Task: estimate the transition-state theory on PBEsol with r2SCAN+rVV10's prefactor result for a single W adatom on Cu(111) with Au in a quarter of its top layer (remark: not checked against measurements; the added element's arrangement is assumed; the prefactor is assumed, and may be tenfold off).
Answer: exchange rate per path with a surface atom at 25 °C 2.5 s⁻¹, exchange rate per path with a surface atom at 100 °C 580 s⁻¹, exchange rate per path with a surface atom at 250 °C 290000 s⁻¹ and exchange rate per path with a surface atom at 400 °C 9.2e+06 s⁻¹